{"formula": "glassy InGaZnO₄", "case": "O atom (bonded to 3 Ga; 2.60 Å from the defect) at interstitial H (charge -1; as H on metal; nearest metals Ga at 1.7 Å, Zn at 1.8 Å, Ga at 2.9 Å, Zn at 2.9 Å and Ga at 3.2 Å)", "xc": "LAK on r2SCAN geometries", "remark": "such values missed their lab check; a learned potential made the glass; usually not the lowest form at this charge", "quadrupole coupling C_Q of ¹⁷O [MHz]": 4.46}
{"formula": "amorphous phase of In-Ga-Zn-O with 4:1:1 cation stoichiometry", "case": "O atom (bonded to 2 In and 2 Ga at 1.95 to 2.28 Å), defect-free, quenched sample 1", "xc": "r2SCAN with semicore states", "remark": "such values missed their lab check; a learned potential made the glass", "quadrupole coupling C_Q of ¹⁷O [MHz]": 1.96}
{"formula": "amorphous phase of In-Ga-Zn-O with 1:1:4 cation stoichiometry", "case": "O atom (bonded to 1 In and 2 Zn; 3.36 Å from the defect) at an O vacancy (charge 0; the missing O was bonded to 1 In, 1 Ga and 1 Zn; nearest metals In at 1.1 Å, Zn at 1.8 Å, Ga at 2.9 Å, Zn at 3.1 Å and Zn at 3.3 Å)", "xc": "HSE06 on r2SCAN geometries", "remark": "such values missed their lab check; a learned potential made the glass", "quadrupole coupling C_Q of ¹⁷O [MHz]": 4.14}
{"formula": "amorphous In2O3", "case": "O atom (bonded to 4 In at 2.13 to 2.50 Å) (the lower in coupling of 2 such), defect-free, quenched sample 1", "xc": "LAK on r2SCAN geometries", "remark": "such values missed their lab check; a learned potential made the glass", "quadrupole coupling C_Q of ¹⁷O [MHz]": 1.26}
{"formula": "amorphous phase of In-Ga-Zn-O with 1:1:2 cation stoichiometry", "case": "O atom (bonded to 1 In, 1 Ga and 1 Zn; 3.27 Å from the defect) at interstitial H (charge -1; as a hydroxyl; nearest metals Zn at 2.3 Å, In at 2.5 Å, In at 2.8 Å, Zn at 2.8 Å and Ga at 3.1 Å)", "xc": "LAK on r2SCAN geometries", "remark": "such values missed their lab check; a learned potential made the glass; it may ionize in a larger cell; metals trap two of the electrons, and in HSE06 such forms are almost never as stable as charge +1; includes a lasting rearrangement of the glass", "quadrupole coupling C_Q of ¹⁷O [MHz]": -2.70}
{"formula": "amorphous In-Ga-Zn oxide (In:Ga:Zn = 1:4:1)", "case": "O atom (bonded to 2 Ga and 1 Zn at 1.85 to 2.04 Å), defect-free, quenched sample 1", "xc": "HSE06 on r2SCAN geometries", "remark": "such values missed their lab check; a learned potential made the glass", "quadrupole coupling C_Q of ¹⁷O [MHz]": 5.11}
{"formula": "amorphous In-Zn-O with In:Zn = 2:1", "case": "O atom (bonded to 4 In and 1 Zn at 1.94 to 2.56 Å), defect-free, quenched sample 1", "xc": "HSE06 on r2SCAN geometries", "remark": "such values missed their lab check; a learned potential made the glass", "quadrupole coupling C_Q of ¹⁷O [MHz]": 2.08}
{"formula": "amorphous In-Ga-Zn oxide (In:Ga:Zn = 1:2:1)", "case": "O atom (bonded to 1 In, 1 Ga and 2 Zn; 3.87 Å from the defect) at interstitial H (charge -1; as H on metal; nearest metals Ga at 1.6 Å, Zn at 2.1 Å, Ga at 2.7 Å, Ga at 3.1 Å and Ga at 3.2 Å)", "xc": "LAK on r2SCAN geometries", "remark": "such values missed their lab check; a learned potential made the glass; usually not the lowest form at this charge; includes a lasting rearrangement of the glass", "quadrupole coupling C_Q of ¹⁷O [MHz]": -2.42}
{"formula": "amorphous In-Ga-O with In:Ga = 1:1", "case": "O atom (bonded to 1 In and 2 Ga; 3.89 Å from the defect) at interstitial H (charge -1; as a hydroxyl; nearest metals In at 2.6 Å, In at 2.7 Å, Ga at 2.8 Å, In at 2.8 Å and In at 3.0 Å)", "xc": "HSE06 on r2SCAN geometries", "remark": "such values missed their lab check; a learned potential made the glass; the structure isn't a minimum in HSE06; metals trap two of the electrons, and in HSE06 such forms are almost never as stable as charge +1; includes a lasting rearrangement of the glass", "quadrupole coupling C_Q of ¹⁷O [MHz]": 5.10}
{"formula": "amorphous phase of In-Ga-Zn-O with 10:1:1 cation stoichiometry", "case": "O atom (bonded to 3 In and 1 Zn at 2.07 to 2.34 Å), defect-free, quenched sample 3", "xc": "r2SCAN with semicore states", "remark": "such values missed their lab check; a learned potential made the glass; the sign means little, as η is near 1", "quadrupole coupling C_Q of ¹⁷O [MHz]": -1.49}
{"formula": "amorphous In-Zn-O with In:Zn = 1:1", "case": "O atom (bonded to 1 In and 3 Zn; 3.35 Å from the defect) at interstitial H (charge +1; as a hydroxyl; nearest metals Zn at 2.3 Å, Zn at 2.5 Å, In at 2.7 Å, Zn at 2.7 Å and In at 2.9 Å)", "xc": "LAK on r2SCAN geometries", "remark": "such values missed their lab check; a learned potential made the glass; includes a lasting rearrangement of the glass", "quadrupole coupling C_Q of ¹⁷O [MHz]": -1.73}
{"formula": "amorphous phase of In-Ga-Zn-O with 2:1:1 cation stoichiometry", "case": "O atom (bonded to 2 In and 2 Zn; 2.61 Å from the defect) at an O vacancy holding two H (charge 0; as two H on metals; the missing O was bonded to 1 In, 1 Ga and 2 Zn; nearest metals In at 1.9 Å, Ga at 2.0 Å, Zn at 2.1 Å, Zn at 2.2 Å and Zn at 3.6 Å)", "xc": "HSE06 on r2SCAN geometries", "remark": "such values missed their lab check; a learned potential made the glass", "quadrupole coupling C_Q of ¹⁷O [MHz]": -2.61}
{"formula": "amorphous In-Ga-Zn oxide (In:Ga:Zn = 5:1:6)", "case": "O atom (bonded to 4 In at 2.14 to 2.30 Å), defect-free, quenched sample 3", "xc": "HSE06 on r2SCAN geometries", "remark": "such values missed their lab check; a learned potential made the glass", "quadrupole coupling C_Q of ¹⁷O [MHz]": 3.13}
{"formula": "amorphous phase of In-Ga-Zn-O with 4:2:3 cation stoichiometry", "case": "O atom (bonded to 1 In and 2 Ga; to 2 In and 1 Ga without the defect; 3.94 Å from the defect) at an O vacancy (charge +2; the missing O was bonded to 1 In, 1 Ga and 2 Zn; nearest metals Zn at 2.3 Å, Zn at 2.3 Å, Ga at 2.9 Å, Ga at 3.2 Å and In at 3.7 Å)", "xc": "r2SCAN", "remark": "such values missed their lab check; a learned potential made the glass; includes a lasting rearrangement of the glass", "quadrupole coupling C_Q of ¹⁷O [MHz]": 4.33, "field-gradient asymmetry η": 0.14}
{"formula": "amorphous Ga-Zn-O with Ga:Zn = 1:2", "case": "O atom (bonded to 1 Ga and 3 Zn; 3.10 Å from the defect) at an O vacancy holding one H (charge +1; as H on metal; the missing O was bonded to 2 Ga and 1 Zn; nearest metals Ga at 1.7 Å, Zn at 2.9 Å, Ga at 3.0 Å, Zn at 3.4 Å and Zn at 3.4 Å)", "xc": "r2SCAN", "remark": "such values missed their lab check; a learned potential made the glass", "quadrupole coupling C_Q of ¹⁷O [MHz]": 2.64, "field-gradient asymmetry η": 0.37}
{"formula": "amorphous In-Ga-Zn oxide (In:Ga:Zn = 3:1:2)", "case": "O atom (bonded to 1 In, 1 Ga and 1 Zn at 1.82 to 2.26 Å), defect-free, quenched sample 2", "xc": "r2SCAN with semicore states", "remark": "such values missed their lab check; a learned potential made the glass", "quadrupole coupling C_Q of ¹⁷O [MHz]": 3.97}